Computed values

tetragonal BaPr2Sc2O7 [P42/mnm, No. 136] by DFT-r2SCAN => density 5.95 g/cm³, energy above competing phases -34 meV/atom
orthorhombic tin dichloride (SnCl2) [Pmn21, No. 31] by r2SCAN+rVV10 => density 3.68 g/cm³, cohesive energy 3.21 eV/atom [experiment: SnCl2 (Pnma): cohesive energy 207.9 kcal/mol, or 3.005 eV per atom (atomization energy from thermochemical data); SnCl2 (orthorhombic, Pnma): density 3.9 g/cm³]